LDA gives Cd1 S2 Zn1 (space group P-4m2) (in the CdZnSe<sub>2</sub> lattice) a min. optical phonon freq. at Γ (imag. as negative) of 78.26 cm⁻¹.